Simulation summary

Compound; Symmetry; System; observed; Method; Result
Zn2Cd2S3Se; R3m, #160; ε_[0001] = -1.5%, uniaxial; -; SevenNet-0+D3(BJ) (machine-learned potential); volume 22.9 Å^3/atom
FeMnMo4B4; P4/m, #83; under biaxial strain of +3% in the (001) plane; -; SevenNet-0 (machine-learned potential); volume 10.8 Å^3/atom
niobium(V) oxide; Pmm2, #25; -; Nb2O5 (orthorhombic, Pbam): band gap = 3.5 eV; PBE+D2; computed lowest direct bandgap 2.162 eV
ordered Li9Sn2.5Si1.5; P3m1, #156; at the lattice parameters of Li18Si3Ge5; -; DFT-PBE; density of states N(E) averaged over approximately E_F ± 0.4 eV 0.199 states/eV per atom